Calculated properties

MoW3O12 (I4mm), +1.2% axial strain in the [100] direction by DFT-r2SCAN => volume 14.1 Å³ per atom
NiTa2Ge2 (C2/m) by DFT-r2SCAN => mean distance from the Ta site to its first shell of neighbours 2.803 Å
Cs4Ca4AsPSb2 (Aem2) by BEEF-vdW => calculated smallest direct gap 1.767 eV
WGaCl6 (F-43m) by DFT-PBEsol => volume 26.3 Å³ per atom